Computed values

Crystal, Space group, Method, Result
trigonal SnSe2(0001) with a tetragonal HgCdTe2(001) [zincblende (100)] overlayer, -, r2SCAN+rVV10, work of separation per unit area 0.239 J/m²; smallest cross-interface atomic separation 3.26 angstrom; interface dipole barrier -0.245 eV
cubic CaO(100)/SnSe(010) [Cmcm] heterointerface, -, r2SCAN+rVV10 with HSE06 band edges, band offset VBM(CaO) − VBM(SnSe) -1.96 eV; band offset CBM(CaO) − CBM(SnSe) 2.86 eV
cubic Rh2P(111) with a tetragonal Sn(101) overlayer, -, r2SCAN+rVV10, work of separation per unit area 2.32 J/m²; smallest cross-interface atomic separation 2.67 angstrom; contact potential difference -0.615 eV
rhombohedral GeTe(11-20)/cubic BaZrO3(110) heterointerface, -, r2SCAN+rVV10 with HSE06 band edges, band offset VBM(GeTe) − VBM(BaZrO3) 3.79 eV; band offset CBM(GeTe) − CBM(BaZrO3) -0.179 eV
tetragonal CuAlTe2(001)/monoclinic Ga2O3(100) heterointerface, -, r2SCAN+rVV10 with HSE06 band edges, band offset VBM(CuAlTe2) − VBM(Ga2O3) 1.83 eV; band offset CBM(CuAlTe2) − CBM(Ga2O3) -0.226 eV
cubic Cu(111) with a hexagonal Ti3Al(0001) overlayer, -, r2SCAN+rVV10, work of separation per unit area 3.89 J/m²; smallest cross-interface atomic separation 2.39 angstrom; contact potential difference -0.630 eV
ZrCuSiP(102) surface, P4/nmm, r2SCAN, work function 4.16 eV
trigonal MgCl2(0001)/orthorhombic Na2PtO2(001) heterointerface, -, r2SCAN+rVV10 with HSE06 band edges, band offset VBM(MgCl2) − VBM(Na2PtO2) -5.45 eV; band offset CBM(MgCl2) − CBM(Na2PtO2) -1.63 eV
junction between GaAs1−xSbx (x = 0.875) and Al0.25Ga0.75As0.3125Sb0.6875 grown on InP(001), -, HSE06 + spin-orbit coupling, band offset CBM(Al0.25Ga0.75As0.3125Sb0.6875) − CBM(GaAs0.125Sb0.875) 0.0646 eV; band offset VBM(GaAs0.125Sb0.875) − VBM(Al0.25Ga0.75As0.3125Sb0.6875) 0.277 eV; calculated band gap Eg of GaAs0.125Sb0.875 0.659 eV; calculated band gap Eg of Al0.25Ga0.75As0.3125Sb0.6875 1.00 eV
tetragonal ZnIn2Se4(100) with a monoclinic Li3TaO4(001) overlayer, -, r2SCAN+rVV10, work of separation per unit area 0.208 J/m²; smallest cross-interface atomic separation 2.74 angstrom; interface dipole barrier 0.377 eV
"Fm-3m Li2Te(111) on Fd-3m Ge(110), fit 2", -, r2SCAN+rVV10, work of separation per unit area 0.387 J/m²; smallest cross-interface atomic separation 2.54 angstrom; interface dipole barrier -1.22 eV
I4/mmm Dy2O2Te(103) on F-43m InP(110), -, r2SCAN+rVV10, work of separation per unit area 0.884 J/m²; smallest cross-interface atomic separation 2.29 angstrom; interface dipole barrier -0.871 eV